Calculated properties

crystal; system; theory; remark; result
Sc substituting for Al at the Σ5 (310)[001] symmetric tilt grain boundary in L12 Al3Sc; most stable site, one antisite atom per 1.06 nm²; DFT-r2SCAN; -; "shortest Sc-Al distance from the antisite atom 2.72 Å; shortest Sc-Sc distance from the antisite atom 3.13 Å; Bader charge of the Sc antisite atom 1.13 e; Hirshfeld magnetic moment of the Sc antisite atom 0.00 μB; Voronoi volume of the Sc antisite atom 17.8 Å³"
Sc occupying Al sites at the coincidence-lattice interface of Al₃Sc(111) against Ta-terminated TaN(0001) (WC structure); preferred site, one antisite defect in every 0.87 nm², 1:4 surface cells coincident, 0° twist, TaN lattice strained by -1.6% and -1.6%; DFT-r2SCAN; an idealized interface, with no sites tried inside the TaN; "shortest Sc-Al distance from the antisite atom 2.88 Å; shortest Sc-Ta distance from the antisite atom 2.94 Å; shortest Sc-Sc distance from the antisite atom 2.95 Å; shortest Sc-N distance from the antisite atom 3.90 Å; Hirshfeld magnetic moment of the Sc antisite atom 0.00 μB; Voronoi volume of the Sc antisite atom 18.1 Å³"